| Compound | Space group | Functional | Remark | Result | lab value |
|---|---|---|---|---|---|
| orthorhombic Zn3Ce | Pnma, #62 | r2SCAN | - | formation energy -0.33 eV per atom | - |
| Ti6VRh5 | Immm | r2SCAN | - | electrons per atom (filled shells, Ti 3d) 2.8; band centre from the Fermi level (filled shells, Ti 3d) -2.54 eV; electrons per atom (filled shells, V 3d) 4.2; band centre from the Fermi level (filled shells, V 3d) -1.19 eV; electrons per atom (filled shells, Rh 4d) 8.3; band centre from the Fermi level (filled shells, Rh 4d) -3.69 eV | - |
| monoclinic UIn2Cl6 | P21/c, #14 | HSE06 | - | theoretical band gap 2.97 eV | - |
| orthorhombic Ca2C3 | Fdd2, #43 | r²SCAN shifted to the HSE06 gap | - | refractive index at long wavelengths 2.56; electronic permittivity 6.57; refractive index at 589 nm 3.27; birefringence at long wavelengths 1.026; birefringence at 589 nm 2.150; onset of direct absorption at 1 per μm 1.91 eV | - |
| Cu2F5 | C2/c | r2SCAN | - | gap slope with pressure -35.7 meV/GPa; theoretical gap slope with log volume 2.42 eV; theoretical least direct gap slope with log volume 2.29 eV; log moment slope with log volume -0.09; hydrostatic bulk modulus 67.8 GPa | - |
| Mg2CoI6 | P-31m | r²SCAN+U+rVV10 | - | electron density of states mass 4.8 m_e; effective density of conduction states at 300 K 2.6e+20 per cm³; distance to the next conduction band of its spin 0.30 eV; hole mass 1.9 m_e; hole density of states mass 5.7 m_e; effective density of valence states at 300 K 3.4e+20 per cm³ | - |
| tetragonal RuMg2Er2 | I4/mmm, #139 | r2SCAN | - | electrons per atom (filled shells, Er 5d) 2.2; band centre from the Fermi level (filled shells, Er 5d) -1.88 eV; electrons per atom (filled shells, Ru 4d) 7.4; band centre from the Fermi level (filled shells, Ru 4d) -2.02 eV | - |
| monoclinic CrRbP2SeS6 | C2, #5 | r²SCAN+rVV10 | - | field gradient Vzz (Rb) 3.20 ×10²¹ V/m²; field gradient's asymmetry (Rb) 0.76; quadrupole coupling size (Rb) 10.3 MHz; highest NQR line (Rb) 5.65 MHz; field gradient Vzz (Cr) -0.59 ×10²¹ V/m²; field gradient's asymmetry (Cr) 0.11 | - |
| La6Au5Ge | Immm | r2SCAN | - | plasma frequency 2.93 eV; rms Fermi velocity 3.39 ×10⁵ m/s; resistivity times mean free path 22.4 ×10⁻¹⁶ Ω m²; lowest plasma frequency 2.85 eV; highest plasma frequency 3.05 eV; resistivity times mean free path along best axis 20.7 ×10⁻¹⁶ Ω m² | - |
| tetragonal Ir5MgSc4 | P4/mmm, #123 | r2SCAN | - | unscreened plasma energy of free electrons 5.26 eV; least unscreened plasma energy over polarisations 5.19 eV; plasmonic quality −ε1/ε2 at 633 nm 0.69; sunlight absorbed by an opaque piece 37 %; daylight through a 10 nm film 37 %; mean interband ε2 from 800 to 2500 nm 44 | - |
| monoclinic C12H21NO3S | P21, #4 | r²SCAN+rVV10 | - | hole mass (at 26° from a) 3.2 m_e; hole mass (at 3° from [101]) 6.4 m_e; hole mass (along b) 14 m_e | - |
| orthorhombic Zr4SrN6 | Cmcm, #63 | r2SCAN | - | field gradient Vzz (Sr) -5.41 ×10²¹ V/m²; field gradient's asymmetry (Sr) 0.91; quadrupole coupling size (Sr) 39.9 MHz; highest NQR line (Sr) 6.18 MHz | - |
| monoclinic AlGaY4 | C2/c, #15 | r2SCAN | - | states at the Fermi level per eV per atom of its element (Y 4d) 0.95; states at the Fermi level per eV per atom of its element (Ga 4s) 0.020; states at the Fermi level per eV per atom of its element (Ga 4p) 0.32; states at the Fermi level per eV per atom of its element (Al 3p) 0.35 | - |
| BaYCuTeS2 | Cmcm | HSE06 | - | theoretical least direct gap 1.49 eV; theoretical band gap with spin-orbit coupling 1.33 eV; theoretical least direct gap with spin-orbit coupling 1.41 eV | - |
| orthorhombic ZrSi2 | Cmmm, #65 | r2SCAN | metallic, and in good metals electrons carry most of the heat | electronic thermal conductivity by Wiedemann Franz at 300 K 28 W/(m K); bulk over shear modulus 1.33; longitudinal sound speed 7.36 km/s; transverse sound speed 4.51 km/s; mean sound speed 4.98 km/s; Debye temperature 577 K; minimum lattice thermal conductivity 1.4 W/(m K) | ZrSi2 (Cmcm): Debye temperature 678 K |
| orthorhombic AcLiSiO4 | Pnma, #62 | r2SCAN | - | theoretical least direct gap with spin-orbit coupling 5.62 eV | - |